At the HSE06 level, monoclinic Co(BF₄)₂ (cobalt fluoroborate) [C2/c, monoclinic] shows a theoretical Eg (direct) of 5.50 eV.